{"compound": "2H-phase WS₂ (P63/mmc) with 2.08% P-for-S substitution (dopant concentration 7.7×10²⁰ cm⁻³)", "system": "ordered uncharged dopants in a bulk layered crystal, r2SCAN+rVV10-optimized lattice of the undoped material, spin-orbit effects ignored", "method": "r²SCAN on r²SCAN+rVV10 geometries", "remark": "not checked against measurements", "energy of the conduction valley at 0.25 of the way from K to H relative to the band edge (undoped host) [eV]": 0.168, "change on doping in the energy of the conduction valley at 0.25 of the way from K to H relative to the band edge [eV]": 0.002}
{"compound": "2H-phase WS₂ (P63/mmc) with 1% Cl-for-S substitution (dopant concentration 3.7×10²⁰ cm⁻³)", "system": "ordered uncharged dopants in a bulk layered crystal, r2SCAN+rVV10-optimized lattice of the undoped material, spin-orbit effects ignored", "method": "TASK on r²SCAN+rVV10 geometries", "remark": "not checked against measurements; its carriers are neither clearly free nor bound", "energy of the conduction valley at 0.25 of the way from K to H relative to the band edge (undoped host) [eV]": 0.022}